Compound; Space group; Method; Result
C16H12Br2CuN2O2; #2; r2SCAN+rVV10 shifted to the HSE06 gap; "RI at 589 nm (vibration direction 44° from b) 1.60; n (λ = 589 nm, E at 40° to a) 2.06; principal index of refraction at λ = 589 nm with vibration direction 30° from c 2.27"
MoSeS; P-3m1; r2SCAN+rVV10 shifted to the HSE06 gap; "ordinary-ray index of refraction at a wavelength of 589 nm 5.12; refractive index at 589 nm for light polarized along c 3.31"
MgSr2H6; #164; r2SCAN shifted to the HSE06 gap; "ordinary-ray index of refraction at a wavelength of 589 nm 2.08; refractive index at 589 nm for light polarized along c 2.11"
IrGeP; Pmn21; r2SCAN shifted to the HSE06 gap; "refractive index at 589 nm for light polarized along a 4.27; refractive index at 589 nm for light polarized along b 4.80; refractive index at 589 nm for light polarized along c 4.16"
SnCa2GeSe4; #10; r2SCAN+rVV10 shifted to the HSE06 gap; "refractive index n for 589 nm light polarised almost normal to the a–b plane 3.41; refractive index at 589 nm for light polarized along b 3.62; n (λ = 589 nm, E at 4° to a) 3.63"
GaScSr2Se5; #36; r2SCAN+rVV10 shifted to the HSE06 gap; "refractive index at 589 nm for light polarized along a 2.80; refractive index at 589 nm for light polarized along b 2.68; refractive index at 589 nm for light polarized along c 2.76"
Zn2La2O5; #62; r2SCAN shifted to the HSE06 gap; "refractive index at 589 nm for light polarized along a 2.04; refractive index at 589 nm for light polarized along b 2.08; refractive index at 589 nm for light polarized along c 2.06"
CoCaGe2O6; #15; r2SCAN+U shifted to the HSE06 gap; "principal index of refraction at λ = 589 nm with vibration direction 15° from c 1.85; refractive index at 589 nm for light polarized along b 1.87; n (λ = 589 nm, E at 30° to a) 1.90"